Task: estimate the LAK on r²SCAN geometries result for an O atom (bonded to 2 In and 1 Zn; 3.45 Å from the defect) at an O vacancy (charge +2; the missing O was bonded to 1 In, 1 Ga and 2 Zn; nearest metals Zn at 2.1 Å, Zn at 2.3 Å, In at 2.5 Å, Zn at 3.0 Å and Ga at 3.1 Å) in a-InGaZnO₄ model prepared by cooling at 3 K/ps (remark: such values missed their lab check; a learned potential made the glass; includes a lasting rearrangement of the glass).
Answer: quadrupole coupling C_Q of ¹⁷O 4.58 MHz